SnIn2Te5 (P1, no. 1) / GGA-PBEsol / V/N 37.5 Å^3/atom